Compound & Space group & Functional & Bulk modulus K [GPa] \\
\hline
La$_{2}$ZnNiSb$_{2}$ & No. 187 & GGA-PBEsol & 79 \\
LaSb$_{2}$O$_{4}$I & No. 123 & GGA-PBEsol & 72 \\
AgAuAl$_{2}$O$_{4}$ & No. 187 & PET-MAD-S 1.6 (machine-learned potential) & 168 \\
Cs$_{2}$SnCl$_{4}$I$_{2}$ & No. 139 & GGA-PBEsol & 11 \\
Y$_{2}$VAsO$_{8}$ & No. 119 & GGA-PBEsol & 137 \\
MnFe$_{2}$Co$_{3}$ & No. 123 & MACE-MPA-0 (machine-learned potential) & 203 \\
TlIn$_{3}$H$_{4}$O$_{4}$ & No. 1 & MACE-MPA-0+D3(BJ) (machine-learned potential) & 33 \\
Ta$_{2}$Nb$_{3}$Ge & No. 166 & MACE-MPA-0 (machine-learned potential) & 206 \\
NaLi3HfS4 & P-43m & GGA-PBEsol & 23 \\
CaSc$_{2}$Au$_{3}$ & No. 123 & PET-MAD-S 1.6 (machine-learned potential) & 78 \\
Sc6SbAs3Se2 & C2 & PET-OMAD-S (machine-learned potential) & 85 \\
Y3AuNiCuAl3 & P-6 & GGA-PBEsol & 97 \\
ZrNiSi$_{2}$ & No. 129 & r²SCAN & 141 \\
Mg3Ni5PdSb3 & Imm2 & GGA-PBEsol & 121 \\
Pt$_{3}$TeS$_{3}$Se$_{2}$ & No. 8 & rVV10 & 55 \\
Mg$_{2}$HgZnS$_{4}$ & No. 121 & MACE-MPA-0 (machine-learned potential) & 58 \\
Hg$_{3}$Mg$_{3}$ZnSe$_{7}$ & No. 146 & GGA-PBEsol & 51 \\
HfNbMo$_{2}$ & No. 225 & GGA-PBEsol & 201 \\
LiYSe$_{2}$ & No. 164 & GGA-PBEsol & 43 \\
TiNiC & No. 189 & SevenNet-l3i5 (machine-learned potential) & 192 \\
Ga2AlAsSeS2 & Cm & PBE0-1/3 & 47 \\
GaAl$_{3}$PSb$_{3}$ & No. 6 & PET-OMAD-S (machine-learned potential) & 56 \\
SrAuNiZn & No. 160 & GGA-PBEsol & 64 \\
Ti$_{3}$Ta$_{3}$Si$_{4}$ & No. 38 & GGA-PBEsol & 189 \\
InGaAlAs3 & P63mc & GGA-PBEsol & 64 \\
Nb$_{2}$Fe & No. 164 & GGA-PBEsol & 215 \\
In$_{3}$BP$_{4}$ & No. 25 & GGA-PBEsol & 77 \\
InGaV$_{2}$O$_{8}$ & No. 12 & GGA-PBEsol & 92 \\
LiSr2NTe & P4/mmm & PBEsol+D3 & 54 \\
AuZn$_{4}$ & No. 139 & MACE-MPA-0 (machine-learned potential) & 80 \\
Hf$_{2}$V$_{3}$NbN$_{6}$ & No. 187 & GGA-PBEsol & 310 \\
CdIn$_{4}$P$_{4}$S & No. 160 & GGA-PBEsol & 65 \\